Simulation summary

formula, symmetry, system, method, remark, result
SnSi7Ge8, "Cm, No. 8", -, DFT-PBE, -, mean electron effective mass 0.12 m_e
Ba6SiGeO10, I-42m, +0.5% biaxial strain in the (110) plane, DFT-r2SCAN, doubtful, mean electron effective mass 0.57 m_e
Si3C2Ge, "Cm, No. 8", -, DFT-PBEsol, -, volume 13 Å³/atom
1T-TiSSe, -, -, optB88-vdW, without LO-TO splitting, highest zone-center phonon frequency 345 cm-1
Ga3B3N4P2, "P3m1, No. 156", -, optB88-vdW, doubtful: it includes the strain energy of another functional's geometry, formation energy 0.0 eV/atom
InGa2AlP4, Cm, -, PET-MAD-S 1.6 (machine-learned potential), -, volume 22 Å³/atom
PdNiAu2Sn4, P-3m1, -, LDA (VWN), -, computed band gap 0.0 eV
GaAlN2, "Pmn21, No. 31", +3% (100) biaxial strain, PW91, -, hole mass (harmonic mean over directions) 0.553 m_e
CdHg5Te6, "C2, No. 5", +3% (001) biaxial strain, DFT (LDA), doubtful: the gap is so narrow that the bands may be inverted, mean electron effective mass 0.45 m_e
Fe2NiV6O18, "P-1, No. 2", -, DFT-r2SCAN, -, net magnetic moment 0.4 μB/atom
InGaSb2, "Pmc21, No. 26", -, PET-OMat-S+D3(BJ) (machine-learned potential), -, shear modulus (Hill average) 22.07 GPa; Young's modulus (Hill average) 56.76 GPa; Poisson's ratio (Hill average) 0.286; Vickers hardness (empirical estimate) 3.332 GPa; longitudinal speed of sound in a polycrystal 3.633 km/s; transverse speed of sound in a polycrystal 1.988 km/s
NdRuO3, Pm-3m, -, LAK, -, net magnetic moment 1.0 μB/atom